Computed values

DFT (r2SCAN) predicts that Sc6ZnIn3 [P21/m] has a magnetisation of 0.13 T and a spin polarisation at Fermi level of 19 %.